First-principles data

With r²SCAN ΔSCF on r²SCAN+rVV10 geometries, we obtain for a C atom (in C6H16MoN3; bonded to 3 H and C; one of 3 alike) of the adsorbed product of the step O-Mo(NtBu)2(NMe2)* → O-Mo(NtBu)(NMe2)(NH)* + Me2C=CH2 (earlier: Mo(NtBu)2(NMe2)2 binds at O-H and loses NMe2 as HNMe2) on α-cristobalite SiO2(101) with 4.9 single silanols per nm² (coverage 0.61 per nm²) (remark: not checked against measurements; the product may have lower forms) a core-level C 1s binding-energy shift (relative to C bonded to 3 H and C in gaseous Mo(NtBu)2(NMe2)2) of 0.44 eV, an initial-state part of the C 1s shift (relative to C bonded to 3 H and C in gaseous Mo(NtBu)2(NMe2)2) of 0.81 eV and a final-state (screening) part of the C 1s shift (relative to C bonded to 3 H and C in gaseous Mo(NtBu)2(NMe2)2) of -0.37 eV.

Calculations on a C atom (bonded to 3 H and B; C-B 1.61 Å; one of 2 alike) of intact adsorbed BMe3 on Ru(0001) surface with a 1/4 ML p(2×2) oxygen adlayer in hcp hollow sites (coverage 0.99 per nm²) with PBEsol ΔSCF on r²SCAN+rVV10 geometries (remark: not checked against measurements) yield a core-level C 1s binding-energy shift (relative to C bonded to 3 H and B in gaseous BMe3, after adding the adsorbate-free surface's work function) of -2.15 eV.

With r²SCAN ΔSCF on r²SCAN+rVV10 geometries, we obtain for a C atom (bonded to 3 H and N; one of 2 alike) of intact adsorbed SiMe3(NMe2) on fluorinated monoclinic HfO2(-111), with 18.3 F per nm² (coverage 0.76 per nm²) (remark: not checked against measurements; the surface is metastable, as it has a lower form; a bond of the surface opens) an E_B(C 1s) − E_B(C 1s of C bonded to 3 H and one N in SiMe3(NMe2) gas) of 1.53 eV, an initial-state contribution to ΔE_B(C 1s), referenced to the C site with one N and 3 H neighbors in (CH3)3SiN(CH3)2(g) of 2.53 eV and an electronic relaxation component of the C 1s core-electron binding energy (CEBE) shift from C coordinated by 3 H and one N in gas-phase N,N-dimethyltrimethylsilylamine of -1.00 eV.

Calculations on a C atom (bonded to 3 C) of intact adsorbed benzaldehyde on amorphous Al2O3 bearing 7.2 OH groups per square nanometer (coverage 0.90 per nm²) with r²SCAN ΔSCF on r²SCAN+rVV10 geometries (remark: not checked against measurements; one small patch, and a learned potential made the glass; the surface is metastable, as it has a lower form; less sure, as electrons probably drifted into a level that the hole pulls down) yield a core-level C 1s binding-energy shift (relative to C bonded to 3 C in gaseous benzaldehyde) of 0.13 eV and a final-state (screening) part of the C 1s shift (relative to C bonded to 3 C in gaseous benzaldehyde) of -0.85 eV.